## Be4SeO7 [R3]
PBEsol results
remark: doubtful: the cell and its end members may not have kept one structure
formation energy referenced to the Pa-3 phases of BeO2 and BeSe2: 115.5 meV per atom

## thortveitite-type In2O7Si2, silver dopant on an indium site (Ag_In), substituted fraction x = 1/6
HSEsol results
calculated widest gap in the density of states around EF: 2.267 eV
calculated HOMO-LUMO energy gap ΔEHL: 1.826 eV
total spin magnetic moment of the cell: 2 μB
largest on-site spin moment: 0.873 μB